Calculations on the aqueous cleavage of the Si-O bond of Si(OSiH3)(OH)2-OSiH3 (a cluster model of SiO2) by H3PO4 (4 further explicit waters, etchant at 1 mol/L, associative path) with B3LYP-D4/C-PCM (remark: this method missed its lab check) yield a free energy difference at 25 °C between the two points that fix the ωB97M-V barrier (upper minus lower) of 61.8 kJ mol⁻¹. With B3LYP-D4/C-PCM, we obtain for Ge-Ge bond cleavage in GeH$_2$(GeH$_3$)-GeH$_3$ (a cluster model of germanium) by OH⁻ in aqueous solution (1 M etchant, +6 explicit H2O, direct reaction, no adduct formed) (remark: this method missed its lab check; ωB97M-V's barriers for Ge and SiGe are far above those from measured etch rates) a free energy difference at 25 °C between the two points that fix the ωB97M-V barrier (upper minus lower) of 112.2 kJ mol⁻¹.